First-principles data

Within r2SCAN, VPd3Pt in Cmcm is found to have a magnitude of the V spin magnetic moment with spin-orbit coupling of 1.53 μB. SnRuCo2Sc4 in R-3m, No. 166 was studied in r2SCAN, where its magnitude of the Sc spin magnetic moment with spin-orbit coupling equals 0.16 μB, its magnitude of the Co spin magnetic moment with spin-orbit coupling equals 1.61 μB and its magnitude of the Ru spin magnetic moment with spin-orbit coupling equals 0.34 μB. Within r2SCAN+U+rVV10, Co2PoO3Cl2 in P21/m is found to have a magnitude of the Co spin magnetic moment with spin-orbit coupling of 2.53 μB. Within r2SCAN+U, CePb2TlBr8 in P2/m, No. 10 is found to have a magnitude of the Ce spin magnetic moment with spin-orbit coupling of 1.00 μB and a total ms (with SOC) of 0.99 μB per formula unit. WMnSrBaO6 in F-43m, No. 216 was studied in r2SCAN+U, where its magnitude of the Mn spin magnetic moment with spin-orbit coupling equals 4.20 μB. Within r2SCAN+rVV10, Rb2NaCmBr6 in Fm-3m, No. 225 is found to have a Cm spin moment magnitude (with SOC) of 6.55 μB and a total ms (with SOC) of 6.84 μB per formula unit. Within r2SCAN+U, PuK2Cs3F9 in P-3m1, No. 164 is found to have a magnitude of the Pu spin magnetic moment with spin-orbit coupling of 3.34 μB and a total ms (with SOC) of 3.84 μB per formula unit. Within r2SCAN, PuScNa2S4 in P2/m, No. 10 is found to have a magnitude of the Pu spin magnetic moment with spin-orbit coupling of 4.50 μB. Rb2Sr2IrO6 in C2/m was studied in r2SCAN, where its magnitude of the Ir spin magnetic moment with spin-orbit coupling equals 1.14 μB and its magnitude of the O spin magnetic moment with spin-orbit coupling equals 0.17 μB. Sn4Ga2Mn6Y in P6/mmm, No. 191 was studied in r2SCAN, where its magnitude of the Y spin magnetic moment with spin-orbit coupling equals 0.25 μB, its magnitude of the Mn spin magnetic moment with spin-orbit coupling equals 3.67 μB and its total ms (with SOC) equals 20.74 μB per formula unit. ZrPa3K4Te8 in R-3m, No. 166 was studied in r2SCAN+rVV10, where its magnitude of the Pa spin magnetic moment with spin-orbit coupling equals 1.34 μB and its magnitude of the Zr spin magnetic moment with spin-orbit coupling equals 0.84 μB. Within r2SCAN, Rb2PaI6O18 in R-3, No. 148 is found to have a magnitude of the Pa spin magnetic moment with spin-orbit coupling of 0.73 μB and a total ms (with SOC) of 0.92 μB per formula unit. Within r2SCAN, AmLi2F6 in P-31m, No. 162 is found to have a magnitude of the Am spin magnetic moment with spin-orbit coupling of 4.35 μB and a total ms (with SOC) of 4.84 μB per formula unit. Within r2SCAN+U, SnZrCrO6 in P42nm, No. 102 is found to have a magnitude of the Cr spin magnetic moment with spin-orbit coupling of 1.76 μB. Within r2SCAN+U, ReNiAcO6 in P312, No. 149 is found to have a magnitude of the Ni spin magnetic moment with spin-orbit coupling of 1.67 μB and a total ms (with SOC) of 2.00 μB per formula unit. Ir3Rh2Ni in C2/c, No. 15 was studied in r2SCAN, where its magnitude of the Ni spin magnetic moment with spin-orbit coupling equals 0.73 μB, its magnitude of the Rh spin magnetic moment with spin-orbit coupling equals 0.19 μB and its total ms (with SOC) equals 1.36 μB per formula unit. Within r2SCAN+rVV10, Sn2NpMnS5 in Cmc21, No. 36 is found to have a magnitude of the Mn spin magnetic moment with spin-orbit coupling of 4.06 μB and a magnitude of the Np spin magnetic moment with spin-orbit coupling of 2.77 μB. Within r2SCAN, Gd3Co4Sn13 in Pm-3n is found to have a magnitude of the Gd spin magnetic moment with spin-orbit coupling of 7.11 μB. Within r2SCAN, Co8HfSc3 in R3m, No. 160 is found to have a magnitude of the Sc spin magnetic moment with spin-orbit coupling of 0.39 μB, a magnitude of the Hf spin magnetic moment with spin-orbit coupling of 0.36 μB, a magnitude of the Co spin magnetic moment with spin-orbit coupling of 1.46 μB and a total ms (with SOC) of 8.26 μB per formula unit. NpBa2K3S6 in C2/m, No. 12 was studied in r2SCAN+rVV10, where its magnitude of the Np spin magnetic moment with spin-orbit coupling equals 2.19 μB. PtCo3Sc4 in Pmmm, No. 47 was studied in r2SCAN, where its magnitude of the Co spin magnetic moment with spin-orbit coupling equals 1.30 μB and its total ms (with SOC) equals 1.24 μB per formula unit. PaBaLiSe3 in P21/m, No. 11 was studied in r2SCAN+rVV10, where its magnitude of the Pa spin magnetic moment with spin-orbit coupling equals 1.21 μB and its total ms (with SOC) equals 1.86 μB per formula unit. BiGdSrRaO6 in C2/c, No. 15 was studied in r2SCAN, where its magnitude of the Gd spin magnetic moment with spin-orbit coupling equals 6.79 μB. Within r2SCAN, IrRh2Sr in R-3m, No. 166 is found to have a magnitude of the Ir spin magnetic moment with spin-orbit coupling of 0.00 μB and a total ms (with SOC) of 0.00 μB per formula unit. Cu2LuGdO2Te2 in P4mm, No. 99 was studied in r2SCAN, where its magnitude of the Gd spin magnetic moment with spin-orbit coupling equals 6.83 μB. Within r2SCAN+rVV10, GdBiO2I2 in P4mm is found to have a magnitude of the Gd spin magnetic moment with spin-orbit coupling of 6.83 μB. Within r2SCAN, PuBe2RbF8 in R32, No. 155 is found to have a magnitude of the Pu spin magnetic moment with spin-orbit coupling of 4.25 μB and a total ms (with SOC) of 4.86 μB per formula unit. CuAgFr2F6 in I4/mmm, No. 139 was studied in r2SCAN, where its magnitude of the Cu spin magnetic moment with spin-orbit coupling equals 1.10 μB. Within r2SCAN+U+rVV10, TlAgVI6 in C2 is found to have a magnitude of the V spin magnetic moment with spin-orbit coupling of 2.05 μB. Within r2SCAN+U, NpNiBaO6 in C2, No. 5 is found to have a magnitude of the Ni spin magnetic moment with spin-orbit coupling of 0.99 μB. IrRhCo2Se8 in P2/m, No. 10 was studied in r2SCAN, where its magnitude of the Co spin magnetic moment with spin-orbit coupling equals 1.63 μB and its total ms (with SOC) equals 3.49 μB per formula unit. Within r2SCAN, UOs2 in Fd-3m is found to have a magnitude of the U spin magnetic moment with spin-orbit coupling of 1.64 μB and a total ms (with SOC) of 1.74 μB per formula unit.